With HSE, we obtain for the Bi$_3$AgO$_4$Br$_2$ (110) surface (Amm2) (7.8 Å film) a computed band gap of 2.86 eV. Calculations on CuZnCdInS4 (I-4) with GGA-PBEsol yield a calculated density of 4.728 g/cm^3, a ⟨d$_{NN}$⟩ of 2.347 Å, a unit cell dimension a of 5.549 Å, a c-axis lattice parameter of 11.05 Å, a mean bond length at the Cd site for 4-fold coordination of 2.514 Å and a mean bond length at the Zn site for 4-fold coordination of 2.328 Å. With TM, we obtain for the AgZrHf (100) surface (I4mm) (6.4 Å film) an electron work function of 3.54 eV. With rVV10, we obtain for MgCaSbI (R-3m) an average volume per atom of 33.5 A^3/atom. With r²SCAN, we obtain for a neutral missing tellurium atom (next to 2 Zn) in Zn$_2$SnCd$_2$Te$_5$ (Cm) (30-atom cell, from the pure elements) a formation energy of 0.83 eV. With GGA-PBEsol, we obtain for a selenium-for-zinc substitution in chalcopyrite ZnGeP$_2$ (1 in 8) a substitution energy E$_{sub}$ of 2.61 eV. Calculations on Co$_2$Ti$_3$Si$_3$ (Cmcm) with GGA-PBEsol yield an average volume per atom of 13.3 A^3/atom. With DFT-LDA, we obtain for Pb2Sn4S3Se3 (P-3m1) (remark: doubtful: it includes the strain energy of another functional's geometry) a formation energy from the elements of -0.56 eV atom⁻¹. With MACE-MPA-0 (machine-learned potential), we obtain for RuNb$_2$ (Fmmm) an average volume per atom of 16.6 A^3/atom. Calculations on Pb$_7$S$_3$Se$_4$ (Cm) with vdW-DF-C09 yield a computed largest spacing between adjacent energy levels near the Fermi level of 0.417 eV and a computed E$_{LUMO}$ − E$_{HOMO}$ of 0.417 eV. Calculations on a nitrogen-for-oxygen substitution in Cu$_6$CaO$_8$ (Fm-3m) (1 in 32) with HSE yield a substitution energy E$_{sub}$ of 3.52 eV. Calculations on the Zn$_2$Cd$_2$MgS$_5$ (010) surface (Cm) (7.9 Å film) with HSE yield a computed smallest valence-to-conduction band gap at the same k-point of 3.294 eV. With GGA-PBEsol, we obtain for a gold-for-nickel substitution (next to 4 Fe, 4 Ni and 4 Pt) in Ni$_5$Pt$_2$Fe$_2$Mn (P4/mmm) (20% Au) a unit cell dimension a of 2.662 Å, a c-axis lattice parameter of 17.68 Å, an avg. dopant–NN distance (12 neighbors) of 2.761 Å and a volumetric strain based on volume per atom of 5.666 %. Calculations on a lead-for-indium substitution in InAu$_6$ (P4/mmm) (1 in 4) with r²SCAN yield a substitution energy E$_{sub}$ of 0.88 eV. Calculations on Ni2GeSi (P21/m) with r²SCAN yield a shortest interatomic contact of 2.263 Å. Calculations on ErAg2In (Fm-3m) with GGA-PBEsol yield a DOS near E$_F$ (about ±0.2 eV) of 2.219 states/eV per atom, a spin polarisation in the vicinity of the Fermi level of -80.49 % and a maximum site-projected spin moment of 2.535 μ_B. With DD-r²SCANH, we obtain for N substituting for O (next to 1 Cd, 3 Na and 2 Sn) in Na2CdSnO4 (P2/m) (1 in 16) a computed largest spacing between adjacent energy levels near the Fermi level of 3.578 eV, a computed E$_{LUMO}$ − E$_{HOMO}$ of 3.578 eV, a total spin magnetic moment of the cell of 1 μ_B and a maximum site-projected spin moment of 0.734 μ_B. Calculations on Ga substituting for Si (site 3 of 3) in Sc2CoPt3Si4 (P-4m2) (1 in 16) with r²SCAN yield a unit cell dimension a of 3.865 Å, a c-axis lattice parameter of 10.44 Å, an avg. dopant–NN distance (5 neighbors) of 2.458 Å and a volumetric strain based on volume per atom of 0.630 %. With GGA-PBEsol, we obtain for a bismuth-for-tellurium substitution in Ga$_2$Se$_2$Te (I4$_1$md) (1 in 6) a computed E$_{LUMO}$ − E$_{HOMO}$ of 0.352 eV. With r²SCAN+rVV10, we obtain for a neutral hafnium antisite on the iron site in CuFeHf$_2$ (Fm-3m) (32-atom cell, from the pure elements) (remark: doubtful: it includes the strain energy of another functional's geometry) a formation energy of 1.97 eV. Calculations on a zinc-for-platinum substitution in L12 PtFe$_3$ (25% Zn) with DFT-LDA yield a DOS near E$_F$ (about ±0.4 eV) of 1.519 states/eV per atom, a spin polarisation in the vicinity of the Fermi level of -0.13 %, a total spin magnetic moment of the cell of 27.84 μ_B and a maximum site-projected spin moment of 2.236 μ_B. Calculations on CrLaCl$_6$ (Fm-3m) with RS-DDH yield a computed band gap of 4.23 eV. Calculations on Si substituting for Ga (12-fold site) in ScPt2Ga7 (Fmmm) (1 in 21) with r²SCAN yield a unit cell dimension a of 5.924 Å, a lattice parameter b of 5.927 Å, a c-axis lattice parameter of 19.62 Å, an avg. dopant–NN distance (12 neighbors) of 2.900 Å and a volumetric strain based on volume per atom of -0.279 %. With AM05, we obtain for the MoSrF$_6$ (110) surface (I4/m) (4.3 Å film) (remark: doubtful: it includes the strain energy of another functional's geometry) a surface energy per unit area of 0.32 J/m^2.